Simulation summary

Compound & Space group & observed & Functional & Result \\
\hline
Mn3Ni12Ga & P4/mmm & - & r²SCAN & local magnetic moment on Ga -0.04 Bohr magnetons \\
URu2Si2 & I4/mmm & ordered moment = 0.03 μB (for U, low temperature ordered moment) & r²SCAN & local magnetic moment on U 2.26 Bohr magnetons; local magnetic moment on Ru -0.12 Bohr magnetons \\
VMnGe & Pnma & - & r²SCAN & local magnetic moment on V -1.20 Bohr magnetons; local magnetic moment on Mn 3.23 Bohr magnetons \\
TiFePt2 & P4/mmm & - & r²SCAN & local magnetic moment on Ti -0.78 Bohr magnetons; local magnetic moment on Fe 2.86 Bohr magnetons; local magnetic moment on Pt 0.13 Bohr magnetons \\
Np2Co2In & P4/mbm & - & r²SCAN & local magnetic moment on Np 3.44 Bohr magnetons; local magnetic moment on Co -1.25 Bohr magnetons \\
Sc3FeCo2 & P4/mmm & - & r²SCAN & local magnetic moment on Fe 2.79 Bohr magnetons; local magnetic moment on Co 1.20 Bohr magnetons \\
La4MgAg & P4/mmm & - & r²SCAN & local magnetic moment on Mg -0.09 Bohr magnetons; local magnetic moment on Ag -0.04 Bohr magnetons \\
CrMnPtGa & F-43m & - & r²SCAN & local magnetic moment on Cr -3.15 Bohr magnetons; local magnetic moment on Mn 3.93 Bohr magnetons; local magnetic moment on Pt 0.18 Bohr magnetons; local magnetic moment on Ga 0.06 Bohr magnetons \\
TaFeRh2 & P4/mmm & - & r²SCAN & local magnetic moment on Ta -0.29 Bohr magnetons; local magnetic moment on Fe 2.87 Bohr magnetons; local magnetic moment on Rh 0.20 Bohr magnetons \\
LaYAuZn & P4mm & - & r²SCAN & local magnetic moment on La 0.10 Bohr magnetons \\
Rb2Na(CO3)2 & R-3m & - & r²SCAN & local magnetic moment on O 0.11 Bohr magnetons \\
NiV11O18 & P1 & - & r2SCAN+U & local magnetic moment on Ni -1.63 Bohr magnetons \\
La2NiPtN & P4/mmm & - & r²SCAN & local magnetic moment on Ni 0.36 Bohr magnetons; local magnetic moment on N 0.12 Bohr magnetons \\
CuNi2IrO6 & P1 & - & r2SCAN+U & local magnetic moment on Cu 0.60 Bohr magnetons; local magnetic moment on Ir -0.91 Bohr magnetons \\
CoPd5P & P4/mmm & - & r²SCAN & local magnetic moment on Co 2.48 Bohr magnetons \\
Na2UTiTe4 & P2/m & - & r2SCAN+rVV10 & local magnetic moment on U 2.47 Bohr magnetons; local magnetic moment on Ti 1.31 Bohr magnetons \\
CdMnCrS4 & Imma & - & r²SCAN & local magnetic moment on Mn 3.85 Bohr magnetons; local magnetic moment on Cr 2.78 Bohr magnetons \\
Ba4AuGa & P4/mmm & - & r2SCAN+rVV10 & local magnetic moment on Au 0.03 Bohr magnetons; local magnetic moment on Ga 0.18 Bohr magnetons \\
Ni2Rh6Ga & C2/c & - & r²SCAN & local magnetic moment on Ni 0.92 Bohr magnetons \\
V2CrNiIr2Al2 & P-4m2 & - & r²SCAN & local magnetic moment on V 0.98 Bohr magnetons; local magnetic moment on Cr -1.59 Bohr magnetons; local magnetic moment on Ni 0.61 Bohr magnetons \\
KPt2F11 & Ibam & - & r²SCAN & local magnetic moment on Pt 0.39 Bohr magnetons \\
Rb2CePaTe4 & P2/m & - & r2SCAN+rVV10 & local magnetic moment on Ce 1.15 Bohr magnetons; local magnetic moment on Pa 1.50 Bohr magnetons \\
Mn2Au3Al3 & P6_3/mcm & - & r²SCAN & local magnetic moment on Mn 4.00 Bohr magnetons; local magnetic moment on Au 0.04 Bohr magnetons; local magnetic moment on Al -0.04 Bohr magnetons \\
NiUSe3 & Pnma & - & r²SCAN & local magnetic moment on Ni -0.03 Bohr magnetons; local magnetic moment on U 2.03 Bohr magnetons \\